DFT results

MoSi₂O₆ [C2/c] by r²SCAN+U -> Bader volume averaged over Mo sites 10.8 Å^3, Bader volume averaged over Si sites 2.7 Å^3, Bader volume averaged over O sites 15.5 Å^3
Sc₃HfFe₈ intermetallic [R3m] by DFT (r2SCAN) -> Bader volume averaged over Sc sites 11.0 Å^3, Bader volume averaged over Hf sites 15.2 Å^3, Bader volume averaged over Fe sites 15.7 Å^3
PtCu₂Ga₂ intermetallic [C2/m] by DFT (r2SCAN) -> Bader volume averaged over Pt sites 19.5 Å^3, Bader volume averaged over Cu sites 11.7 Å^3, Bader volume averaged over Ga sites 12.3 Å^3
plutonium selenide PuSe [R3̄m] by DFT (r2SCAN) -> Bader volume averaged over Pu sites 22.3 Å^3, Bader volume averaged over Se sites 28.7 Å^3
calcium platinum germanide Ca₁₀Pt₇Ge₃ [P6₃/mcm] by DFT (r2SCAN) -> Bader volume averaged over Ca sites 14.8 Å^3, Bader volume averaged over Pt sites 34.5 Å^3, Bader volume averaged over Ge sites 24.6 Å^3
LaAuZn₂ intermetallic [Cmcm] by DFT (r2SCAN) -> Bader volume averaged over La sites 22.0 Å^3, Bader volume averaged over Au sites 25.8 Å^3, Bader volume averaged over Zn sites 17.2 Å^3
lithium strontium aluminum nitride LiSrAl₃N₄ [P1̄] by DFT (r2SCAN) -> Bader volume averaged over Li sites 3.0 Å^3, Bader volume averaged over Sr sites 15.7 Å^3, Bader volume averaged over Al sites 3.9 Å^3, Bader volume averaged over N sites 18.2 Å^3
K2CeI6 [R-3] by r²SCAN+rVV10 -> Bader volume averaged over K sites 24.4 Å^3, Bader volume averaged over Ce sites 20.2 Å^3, Bader volume averaged over I sites 53.9 Å^3
Nb₄P₂S₂₁ [C2] by r²SCAN+rVV10 -> Bader volume averaged over Nb sites 12.2 Å^3, Bader volume averaged over P sites 9.8 Å^3, Bader volume averaged over S sites 25.9 Å^3
Li₂Cr₂O₇·2H₂O [Cc] by DFT (r2SCAN) -> Bader volume averaged over Li sites 3.4 Å^3, Bader volume averaged over Cr sites 7.3 Å^3, Bader volume averaged over O sites 18.7 Å^3, Bader volume averaged over H sites 1.9 Å^3
CaMo3(BO3)4 [C2] by r²SCAN+U -> Bader volume averaged over Ca sites 12.5 Å^3, Bader volume averaged over Mo sites 12.0 Å^3, Bader volume averaged over B sites 1.5 Å^3, Bader volume averaged over O sites 13.7 Å^3
K3Ag3HgCl8 [R-3m] by r²SCAN+rVV10 -> Bader volume averaged over K sites 20.6 Å^3, Bader volume averaged over Ag sites 20.0 Å^3, Bader volume averaged over Hg sites 20.0 Å^3, Bader volume averaged over Cl sites 29.9 Å^3
MgHf4In5 [P4/mmm] by DFT (r2SCAN) -> Bader volume averaged over Mg sites 7.4 Å^3, Bader volume averaged over Hf sites 18.7 Å^3, Bader volume averaged over In sites 26.7 Å^3
RuIr₃ intermetallic [I4/mmm] by DFT (r2SCAN) -> Bader volume averaged over Ru sites 12.5 Å^3, Bader volume averaged over Ir sites 14.5 Å^3
SrCa3Cu2O6 [Cm] by r²SCAN+U -> Bader volume averaged over Sr sites 15.4 Å^3, Bader volume averaged over Ca sites 11.7 Å^3, Bader volume averaged over Cu sites 11.4 Å^3, Bader volume averaged over O sites 13.7 Å^3
Zr₂NiAl₃ intermetallic [P6₃/mmc] by DFT (r2SCAN) -> Bader volume averaged over Zr sites 16.5 Å^3, Bader volume averaged over Ni sites 21.5 Å^3, Bader volume averaged over Al sites 15.0 Å^3